With r2SCAN+rVV10, we obtain for the band of the bend of OH bonded to Si (mixed with the motion of the slab's own bonds; Si-O stretch of OH bonded to Si; one mode per cell) on amorphous SiO2 with 2.1 OSiMe3 and 2.1 OH per nm² (1.5 nm² cell) (remark: one small patch, and a learned potential made the glass) a relative contribution of the named vibration to the band of 57 %.
Calculations on an In atom (bonded to 6 O; 3.77 Å from the defect) at interstitial H (charge +1; as a hydroxyl; nearest metals Zn at 2.4 Å, In at 2.6 Å, In at 2.7 Å, Zn at 2.9 Å and Zn at 3.0 Å) in amorphous InGaZnO4 generated with a cooling rate of 3 K/ps with r²SCAN (remark: such values missed their lab check, which had only other elements; a learned potential made the glass) yield a C_Q (e²qQ/h) of ¹¹⁵In of -139 MHz and an asymmetry parameter η of the electric field gradient tensor of 0.31.